Simulation summary

180° domain wall on (100) in ferroelectric orthorhombic Pca2_1 Hf$_{0.5}$Zr$_{0.5}$O$_2$ with H substituted for O at the wall (with the tetragonal pattern reversed and the polar layers in register, cations ordered in planes that alternate along c, charge +1, defect at (0.25, 0.75, 0.25) of the non-polar parent's cell, 3-fold O site, one defect per 51 Å² of wall, wall moving with oxygen crossing the cation plane) was studied in r2SCAN on r2SCAN+rVV10 geometries (remark: not checked against measurements), where its barrier for the same area of wall without the defect equals 0.105 eV.
Within HSE06 on r2SCAN+rVV10 geometries, 180° domain wall on (110) in ferroelectric orthorhombic Pca2_1 Hf$_{0.5}$Zr$_{0.5}$O$_2$ with Y substituted for Hf at the wall (with the tetragonal pattern reversed and the polar layers in register, cations ordered in planes that alternate along c, charge -1, defect at (0, 0, 0) of the non-polar parent's cell, one defect per 74 Å² of wall, wall moving with oxygen crossing the cation plane) (remark: not checked against measurements; depends on the cell's width) is found to have a barrier for the same area of wall without the defect of 0.283 eV.
Within HSE06 on r2SCAN+rVV10 geometries, Be substituting for Al at the 180° domain wall on (10$\bar{1}$0) in wurtzite AlN (IDB*-type inversion domain wall (zigzag), defect in the -1 charge state, areal defect density 1/185 Å⁻², flat-wall migration) (remark: not checked against measurements) is found to have a barrier for the same area of wall without the defect of 5.947 eV.
Within HSE06 on r2SCAN+rVV10 geometries, 180° domain wall on (010) in ferroelectric orthorhombic Pca2_1 ZrO$_2$ with Si substituted for Zr at the wall (tetragonal order retained and polar layers in registry across the DW, defect charge 0, site (0, 0, 0) of the nonpolar reference cell, 1 defect/54 Å² of DW, DW propagation by intra-tetrahedral O displacement) (remark: not checked against measurements) is found to have a barrier for the same area of wall without the defect of 0.041 eV.
a proton bound to O at the 180° domain wall on (100) in tetragonal PbTiO3 (a and b constrained to SrTiO$_3$ substrate values, total defect charge q = +1, defect at x, y, z = (0, 0.5, 0.5) in the non-polar parent phase cell, one per 65 Å² of wall area, no bowing or kinks during wall motion) was studied in r2SCAN on r2SCAN+rVV10 geometries (remark: not checked against measurements), where its barrier for the same area of wall without the defect equals 0.331 eV.
polar orthorhombic Pca2₁ HfO$_2$ with Al on an Hf site paired with a vacant O site at the 180° domain wall on (010) (Pbca-like DW, reversed tetragonal mode, in-register polar layers, q = +1, pair at nonpolar parent positions (0, 0, 0) and (-0.25, -0.25, 0.25), O site (CN = 3), A$_{DW}$ = 53 Å² per pair, DW motion via the through-cation-plane O path) was studied in r2SCAN on r2SCAN+rVV10 geometries (remark: not checked against measurements), where its barrier for the same area of wall without the defect equals 0.856 eV.
180° domain wall on (010) in ferroelectric orthorhombic Pca2_1 Hf$_{0.5}$Zr$_{0.5}$O$_2$ with Al substituted for Hf at the wall (tetragonal pattern preserved, polar layers aligned, layered cation ordering alternating along c, charge state -1, defect at (0, 0, 0) in the nonpolar parent cell, one defect per 53 Å² of wall area, wall motion with O remaining inside its cation tetrahedron) was studied in r2SCAN+rVV10 (remark: not checked against measurements), where its barrier for the same area of wall without the defect equals 0.141 eV.
Sc substituting for Ga paired with an N vacancy at the 180° domain wall on (21$\bar{3}$0) in wurtzite GaN (IDB* domain wall, kink-to-kink distance 2½ cells, step carried by the kinks already present, charge +1, two-site defect at (0.333, 0.667, 0) and (-0.333, 0.333, 0) of the nonpolar parent unit cell, planar defect density of 1 per 87 Å² of wall) was studied in HSE06 on r2SCAN+rVV10 geometries (remark: not checked against measurements), where its barrier for the same area of wall without the defect equals 1.137 eV.